First-principles data

crystal & symmetry & theory & mean S–neighbor distance (2 nearest neighbors) [Å] & mean Te–neighbor distance (2 nearest neighbors) [Å] \\
\hline
CsGaTeS & Cc, no. 9 & PBE & 2.328 & 2.666 \\